Calculated properties

| formula | method | remark | n-SBH [eV] | p-SBH [eV] | experimental value |
|---|---|---|---|---|---|
| interface between TiN and CdSe(10-10) | r²SCAN with HSE06 band edges | this method failed a lab check: a barrier's change between two contacts on one III–V crystal; this method failed a lab check: a barrier's change between two nitrides or other such compounds on Si or Ge | -0.112 | 1.53 | - |
| Im-3m Na(100) deposited on Fm-3m GeTe(100) | r²SCAN+rVV10 with HSE06 band edges | this method failed a lab check: a barrier's change between two metals on one substrate | -0.0437 | 0.325 | - |
| Fm-3m NbN(100) deposited on I4/mmm SnF4(001) | r²SCAN+rVV10 with HSE06 band edges | this method failed a lab check: a barrier's change between two metals on one substrate | -0.0245 | 5.57 | - |
| Fm-3m Ag(100) deposited on P6_3mc InN(10-10), coincidence cell 2 | r²SCAN+rVV10 with HSE06 band edges | this method failed a lab check: a barrier's change between two metals on one substrate | -0.445 | 1.13 | - |
| Fm-3m Ag(110) deposited on P3_121 AlAsO4(01-12), coincidence cell 2 | r²SCAN+rVV10 with HSE06 band edges | this method failed a lab check: a barrier's change between two metals on one substrate | 2.35 | 3.88 | - |
| Cmcm FeAl6(100) deposited on F-43m YNiBi(110) | r²SCAN+rVV10 with HSE06 band edges | this method failed a lab check: a barrier's change between two metals on one substrate | 0.296 | -0.0765 | - |
| Pm-3m Pd3Sn(100) deposited on Fd-3m C(100) | r²SCAN+rVV10 with HSE06 band edges | this method failed a lab check: a barrier's change between two metals on one substrate | 4.21 | 1.09 | - |
| Fm-3m Au(100) deposited on P2_12_12_1 BaSiO3(001) | r²SCAN+rVV10 with HSE06 band edges | this method failed a lab check: a barrier's change between two metals on one substrate | 3.42 | 3.04 | - |
| Fm-3m Al(111) on Fm-3m ZrO2(111) | r²SCAN+rVV10 with HSE06 band edges | this method failed a lab check: a barrier's change between two metals on one substrate | 0.943 | 4.05 | Al on ZrO2: Schottky barrier for electrons = 1.6 eV (film, internal photoemission) |
| Pm-3n V3Sb(110) deposited on P2_1/c As2Se3(010) | r²SCAN+rVV10 with HSE06 band edges | this method failed a lab check: a barrier's change between two metals on one substrate | 1.40 | 0.565 | - |
| interface between Er and Si(111) | r²SCAN with HSE06 band edges | 4f levels left out | 0.0986 | 1.02 | Er on Si: Schottky barrier for electrons = 0.39 eV (n-type Si, contact is silicide formed by reaction of the metal), Schottky barrier for holes = 0.68 eV (p-type Si, polycrystalline metal; C-V value slightly higher, I-V) |
| Fm-3m Pt(100) on Pca21 PtGeSe(010) | r²SCAN+rVV10 with HSE06 band edges | this method failed a lab check: a barrier's change between two metals on one substrate | 0.274 | 0.624 | - |